| crystal | case | method | total spin population on the Al atoms [electrons] | total spin population on the Mg atoms [electrons] | total spin population on the N atoms [electrons] | total spin population on the S atoms [electrons] |
|---|---|---|---|---|---|---|
| AlN | Mg–S complex (Mg$_\text{Al}$–S$_\text{N}$), +1 charge state, S = 1/2, symmetry close to Cs | r2SCAN on HSE06 geometries | 0.00 | 0.03 | 0.92 | 0.05 |